DFT results

According to GGA-PBEsol, monoclinic GeN₂OSi in P2₁ (biaxial ε∥ = +0.75%, (100) plane) has a mean electron mass of 0.42 m_e.
At the PBE+D3(BJ) level, rhombohedral MoSeTe in R3m (under +4.5% shear between [1-100] and [0001]) shows a theoretical smallest direct gap of 1.345 eV.
At the GGA-PBEsol level, monoclinic Fe₃PdNi₂ intermetallic in C2/m (+2% biaxial strain in (001), no Poisson relaxation) shows a density of states within about 0.2 eV of the Fermi level of 0.860 states/eV per atom, a spin polarisation near the Fermi level of -61.84 %, a largest spin moment on one atom of 2.791 μB, an energy relative to the unstrained cell of 11.90 meV/atom and a mean in-plane stress, positive in tension of 7.926 GPa.
At the GGA-PBE level, OsAgS3 in R3c (+2% biaxial strain in the (0001) plane) shows a volume of 18.3 Å³/atom.